Simulation summary

ZnGa2As2 in P3m1 by r2SCAN+rVV10 -> density 5.37 g/cm3, energy relative to the most stable decomposition products 155 meV per atom, E$_{coh}$ 2.97 eV/atom, total DOS at the Fermi energy 0.11 per eV per atom